DFT results

* cubic Pr$_{4}$As$_{3}$ (space group I$\bar{4}$3d, cubic): r²SCAN+rVV10 electrons per atom (filled shells, Pr 5d) 2.2, electrons per atom (filled shells, As 4s) 1.5, band centre from the Fermi level (filled shells, As 4s) -10.82 eV, electrons per atom (filled shells, As 4p) 3.7, band centre from the Fermi level (filled shells, As 4p) -2.88 eV
* Ba3Mg4Ga4 (space group Immm): r²SCAN nearest neighbours (Ga–Ga) 2.53 Å, nearest neighbours (Mg–Ga) 2.97 Å, nearest neighbours (Ba–Mg) 3.48 Å, nearest neighbours (Ba–Ga) 3.49 Å
* tetragonal CaY$_{4}$Ag$_{5}$ (space group P4/mmm, tetragonal): r²SCAN bulk modulus 63 GPa
* Zr4V2Zn3C3 (space group C2/c): r²SCAN electrons per atom (filled shells, Zr 4d) 3.1, band centre from the Fermi level (filled shells, Zr 4d) -2.50 eV, electrons per atom (filled shells, V 3d) 3.9, band centre from the Fermi level (filled shells, V 3d) -2.09 eV, electrons per atom (filled shells, Zn 3d) 9.9, band centre from the Fermi level (filled shells, Zn 3d) -7.15 eV